## hafnium trisulphide (HfS3) in P21/m, no. 11
HSE06+D3(BJ) results
calculated max. energy gap near E_F: 1.874 eV
calculated HOMO-LUMO gap: 1.874 eV
experimental value: optical gap 1.95 eV (ZrSe3 type, diffuse reflectance spectroscopy)

## SnGe4Se4Te in Cm, neutral Te interstitial, 30-atom cell
DFT-PBEsol results
calculated HOMO-LUMO gap: 0.000 eV